Computed values

monoclinic hafnium oxide, Au_Hf, charge 0, spin 1/2, about C1 symmetry, nucleus: Hf with 7 O at 2.04 to 2.26 Å, 2.1 Å from the atom with the most spin by PBEsol on HSE06 geometries (remark: this charge is never the stable one; the isotropic part lacks core polarization) -> isotropic ¹⁷⁷Hf hyperfine coupling a -15.6 MHz, axial ¹⁷⁷Hf hyperfine coupling b (A∥ = a + 2b) -0.57 MHz